- InGaZnO₄ [P2/m, No. 10], complex of a Si-for-Ga substitution and an In monovacancy, Ga and Zn ordered in rows, charge -2, C1 symmetry, local vibrational mode: the 3rd highest of 4: PBEsol at r²SCAN's lattice (remark: its lab check passed, but had no case like this) harmonic wavenumber 799 cm-1
- pseudomorphic Ni/Cu(110): rev-vdW-DF2 (remark: the same calculation in r2SCAN+rVV10 missed its lab check on wetting) energy per atom to add monolayer 1 from the unstrained bulk metal (negative if it wets) 0.49 eV, energy per atom to add monolayer 2 from the unstrained bulk metal -0.01 eV, energy per atom to add monolayer 3 from the unstrained bulk metal 0.05 eV, change in surface energy from the first monolayer, against the bulk metal 0.86 J/m², energy per atom to bury the first monolayer under the substrate's top layer -0.35 eV
- ligand substitution in water ([VO₂(H₂O)₄]⁺ + H₄SiO₄ ⇄ [VO(H₃SiO₄)(OH)(H₂O)₃]⁺ + H₂O), ligand, in any protonation state: silicate: ωB97M-V/SMD//B3LYP-D4 with no outer waters (remark: not checked against measurements, and ωB97M-V/SMD's mean absolute error on binding constants is 8.1 log units) log10 of the equilibrium constant at 25 °C 0.0, standard Gibbs energy of reaction at 25 °C 0.0 kJ/mol
- gaseous GaH(NH3)⁻, doublet, in loosely held pieces, anion of: amminehydridogallium: ωB97X-D3(BJ) (remark: the ion is at best metastable) shortest Ga-H distance 1.719 Å, Ga-N distance 3.194 Å
- gas-phase ion-pair formation e⁻ + MgMe → Mg⁺ + CH3⁻ + e⁻: PBE0-D3(BJ)//ωB97X-D3(BJ) (remark: not checked against measurements) thermochemical threshold energy at 0 K 8.76 eV
- HfO₂:C (Pca2₁, C on 3.12% of cation sites), stress-free, one quasi-random Hf31CO64 cell: DFT-HSE06 (remark: not checked against measurements) calculated band gap (counting any defect levels) 5.64 eV
- V_O filled by two H in amorphous In-Zn-O, In:Zn = 5:1, mean over sites: HISS (remark: a learned potential made the glass; not checked against measurements) lowest single-hop barrier (charge 0, H moves among the metals) 0.76 eV
- the reaction SiCl2F* → SiClF* + Cl* on Co/Si-terminated CoSi(100): RPBE//rev-vdW-DF2 (remark: the top lies below the separated reactants or products) activation barrier from the adsorbed reactant 0.11 eV
- perovskite-type SrTiO₃ in which barium replaces 1 of the strontium atoms in 4 formula units, stress-free, space group Pm: r²SCAN+rVV10 (remark: not checked against measurements; a lower form of the perovskite cell exists) largest displacement of O from its ideal site 0.05 Å
- H/Si(110) at a coverage of one H on every top-layer Si atom, etch step (*Si)(*SiH)SiF2 + HCl(g) → (*SiH)SiClF2 + *SiH (HCl breaking the Si-Si back bond; once the site has reacted with 1 HF), 1.25 nm² cell: r²SCAN+rVV10 length of the new Si-Cl bond in the product 2.04 Å, length of the new Si-H bond in the product 1.49 Å
- gaseous Ru(C2H5)Cp(CO)2: ωB97X-D3(BJ) dipole moment 2.94 D
- amorphous phase of In-Ga-Zn-O with 4:2:3 cation stoichiometry, 20 O atoms (those within 4 Å of the defect) at an O vacancy holding one H (charge -1; as H on metal; the missing O was bonded to 1 In, 1 Ga and 2 Zn; nearest metals In at 1.4 Å, In at 2.1 Å, In at 2.1 Å, Zn at 3.0 Å and Ga at 3.4 Å): DFT-r2SCAN (remark: not checked against measurements; a learned potential made the glass; metals trap two of the electrons, and in HSE06 such forms are almost never as stable as charge +1; without the cell's charged background, about 0.2 eV higher per unit of positive charge) mean initial-state O 1s binding-energy shift (relative to the same atoms without the defect) -0.15 eV
- CdS [F4̄3m, No. 216], intrinsic SF on (111): PBEsol on r²SCAN geometries fault energy -6.9 mJ/m²
- a free-standing (001) film of 6 cation layers cut from polar orthorhombic (Pca21) ZrO2, polar axis c, 1×2 cell, with 2 × (OH⁻ added on the positive face and H⁺ added on the negative face), doped with 1 Sr for Zr and 1 O vacancy per 53 Å² cell, dopants in the outermost cation layer at the polarization's positive face: LDA on r²SCAN+rVV10 geometries (remark: the same calculation in r2SCAN+rVV10 missed its lab check) segregation energy from the film's middle (negative if favorable) -1.255 eV per Sr
- Ca/Hf co-doped rocksalt Al₀.₇₅Sc₀.₂₅N with 2.08% Ca and 2.08% Hf on the cation sites, stress-free, one quasi-random Al34Sc12HfCaN48 cell: DFT-r2SCAN (remark: not checked against measurements) lattice constant a 4.209 Å
- CHOH* → COH* + H* on Al/Ir-terminated IrAl(110): rev-vdW-DF2 (remark: not checked against measurements) reaction energy (each species adsorbed separately) -0.24 eV
- surface reaction CH₂CH* → C₂H₂* + H* on the Al-terminated γ-TiAl(110) surface: RPBE//rev-vdW-DF2 activation barrier from the adsorbed reactant 0.55 eV
- hafnon (HfSiO₄), Sb-for-Hf substitution, in its lowest form at each charge: DFT-r2SCAN (remark: not checked against measurements) lowest principal value of the elastic dipole (positive if it expands the crystal) (charge -1, Fermi level at the valence band top) 16.5 eV, middle principal value of the elastic dipole (positive if it expands the crystal) (charge -1, Fermi level at the valence band top) 16.5 eV, highest principal value of the elastic dipole (positive if it expands the crystal) (charge -1, Fermi level at the valence band top) 17.8 eV
- HfAl [Cmcm, No. 63], Hf interstitial: PBEsol + transition-state theory with r²SCAN vibrations (remark: the same calculation in r2SCAN missed its lab check on diffusion in compounds; its lowest form is Hf on Al's site plus Al interstitial) log10 of the defect's own diffusion coefficient in cm²/s at 300 °C (along a) -14.8
- gaseous GeH2(SiH3)⁻, singlet, anion of: dihydrido(silyl)germanium: ωB97X-D3(BJ) Hirshfeld charge on the Ge atom -0.36 e, Hirshfeld charge on each lone H on the central Ge -0.14 e, Hirshfeld charge on the silyl ligand -0.35 e
- one Ag-for-Si substitution 1.5 Å deep in IrSi(011) with Si termination, axes b < a < c: BEEF-vdW on rescaled rev-vdW-DF2 geometries (remark: the same calculation in rev-vdW-DF2 missed its lab check on pure metals; metastable, as the impurity lies lower away from the site) substitution energy (Ag taken from solid Ag, Si returned to solid Si) 3.49 eV
- Nb₂N [P3̄1m, No. 162], Ru-for-N substitution, the lowest of the inequivalent sites: PBEsol on r²SCAN geometries (remark: not checked against measurements) solution energy (against bulk Ru and N2) 7.28 eV
- bixbyite In₂O₃ [Ia3̄, No. 206], vanadium-for-In substitution, C2-symmetric In site, charge +2, no free-carrier scattering, 1e20 defects/cm³: PBEsol (partly with r²SCAN force constants) + T-matrix and Boltzmann transport (remark: the same calculation in r2SCAN missed its lab check on dopants that give free carriers; the defect's scattering is probably a little low) lattice thermal conductivity at 300 K (free paths limited by boundaries to 20 nm) 3.13 W/(m K), lattice thermal conductivity at 300 K (free paths limited by boundaries to 100 nm) 5.02 W/(m K), lattice thermal conductivity at 300 K (free paths limited by boundaries to 1000 nm) 8.40 W/(m K)
- amorphous phase of In-Ga-Zn-O with 3:1:1 cation stoichiometry, O atom (bonded to 2 In, 1 Ga and 1 Zn; 3.39 Å from the defect) at interstitial H (charge -1; as H on metal; nearest metals Ga at 1.6 Å, Ga at 2.1 Å, Ga at 3.1 Å, In at 3.2 Å and In at 3.2 Å): DFT-r2SCAN (remark: not checked against measurements; a learned potential made the glass; usually not the lowest form at this charge; without the cell's charged background, about 0.2 eV higher per unit of positive charge; with the core hole its sign may differ) initial-state O 1s binding-energy shift (relative to its element's mean in the defect-free film) 0.27 eV, initial-state O 1s binding-energy shift (relative to the same atom without the defect) -0.13 eV